Computed values

According to ωB97X-D3(BJ), the gas-phase protolysis Ru(acac)2(CO)2 + CH3CH(CH3)OH → Ru(CH3CH(CH3)O)(acac)(CO)2 + Hacac (Hacac: acetylacetone (enol), acac: acetylacetonate) has a reacting Ru-O bond length in reactant 1 of 2.05 Å, a Mayer bond order of the first reactant's reacting ruthenium–oxygen bond of 0.96, a Hirshfeld charge of Ru in the first reactant of 0.45 e, a bond distance d(H–O) (reactant 2, reacting bond) of 0.96 Å and a H-O Mayer BO (reacting bond, reactant 2) of 0.98.